Simulation summary

Calculations on NaCu$_{4}$S$_{4}$ in P$\bar{3}$m1 with MACE-MPA-0 (machine-learned potential) yield an atomic volume of 17.4 Å³/atom. Calculations on Se substituting for Sb (next to 3 Ga and 1 In) in InGaSb2 in P3m1 (25% Se) with PBEsol yield a cell length a of 4.504 Å, a c of 7.054 Å, a mean dopant–neighbour distance over the 4 closest atoms of 2.647 Å and a relative variation of the volume per atom of -1.872 %.